Simulation summary

Crystal  Symmetry  System  Method  Remark  Result
stannite Cu2ZnSiS4  -  Cl_S defect, 1 in 16  r2SCAN+D3(BJ)-ATM  doubtful: it includes the strain energy of another functional's geometry  substitution energy 2.1 eV
GaAl5As3Sb3  P3m1  Ge substituting for As (next to 1 Al and 3 Ga), 1 in 12  r²SCAN  -  lattice constant a 4.180 Å; lattice constant c 20.68 Å; mean distance from the doped site to its 4 nearest neighbours 2.459 Å; change in volume per atom -0.059 %
NiCu5Al4  Cm  neutral Al_Cu defect (next to 6 Al, 4 Cu and 2 Ni), 30-atom cell, from the pure elements  TM  doubtful: it includes the strain energy of another functional's geometry  defect formation energy 0.1 eV
BaNiGa2  Cmcm  (001) surface, 14.1 Å film  TASK  -  density of states within about 0.2 eV of the Fermi level 0.530 states/eV per atom
Ge9Si2C  P3m1  -  N12  -  density of states within about 0.4 eV of the Fermi level 0.096 states/eV per atom
Hf3C2Sn  P6_3/mmc  neutral Va_C defect, 36-atom cell, from the pure elements  GGA-PBEsol  -  defect formation energy 3.0 eV
HfZrS2Se2  Pm  -  GGA-PBEsol  -  theoretical smallest direct gap 0.711 eV
Cu2ZrS3  P21/m  sheet, 3 layers  HSE06+D3  -  electron affinity 4.5 eV
In2Ga3P3Sb2  Cm  -  M05  doubtful  theoretical widest gap near the Fermi level 0.499 eV; theoretical gap between filled and empty levels 0.499 eV
RuIr6Ni  P4/mmm  neutral Ir_Ni defect, 32-atom cell, from the pure elements  HSE  doubtful: it includes the strain energy of another functional's geometry  defect formation energy -0.6 eV
CaPdSeO6  P312  -  HSE  -  theoretical band gap 3.6 eV
Sr2V2O7  -  thin (110)-oriented layer, about 12 Å thick (on the ordered crystal's own axes), with Se for the outermost O  r²SCAN  -  ionization potential 6.5 eV
LaCuSTe  P2_1/c  -  HSE  -  bulk modulus 64 GPa
Ti6FeIn2  P-62m  W substituting for Ti (13-fold site), 1 in 18  HSE  -  substitution energy 0.9 eV
cubic BaSi2  -  neutral Va_Si defect, 48-atom cell  rev-vdW-DF2  -  theoretical gap between filled and empty levels 0.000 eV
NiSi  -  (001) film, about 8 Å thick, with Co for the outermost Ni  r²SCAN  -  density of states within about 0.2 eV of the Fermi level 0.402 states/eV per atom
RhCo4  R-3m  -  GGA-PBEsol  -  net moment 1.4 μB per atom
MgCdZn8Te10  P1  neutral Va_Zn defect (site 2 of 8), 40-atom cell, from the pure elements  MACE-MPA-0+D3(BJ) (machine-learned potential)  -  defect formation energy 1.8 eV
BaYCo4P4  P4/mmm  neutral Y vacancy, 40-atom cell  PBEsol+DMFT  -  largest lasting moment of a d shell in the paramagnet 0.273 μB; largest instantaneous moment of a d shell 1.396 μB
La2AgP2O  C2/m  -  r²SCAN  -  lattice constant a 15.31 Å; lattice constant b 4.341 Å; lattice constant c 10.15 Å
In8P3As5  P3m1  Hg_In defect (site 3 of 8), 1 in 24  MS1  doubtful: the moment doesn't fit the electron count, so bands are partly filled on this k-mesh  theoretical gap between filled and empty levels 0.000 eV
Rh3Sn4  R-3m  (10-11) slab, 3.5 Å film  vdW-DF-C09  -  work function 4.4 eV
RhNiGe  F-43m  -  r²SCAN  -  volume 14 Å³ per atom
W2Mo  Cmcm  (001) slab, 11.1 Å film  r²SCAN  doubtful  density of states within about 0.2 eV of the Fermi level 0.621 states/eV per atom